Calculated properties

Within r2SCAN, Cu substituting for Ru at the Σ7 (321)[-111] symmetric tilt grain boundary in CsCl-type RuAl (1.0 solute atoms per nm²) (remark: not checked against measurements) is found to have a segregation energy from the same sort of site in bulk RuAl (negative if bound) (most stable site) of -0.57 eV.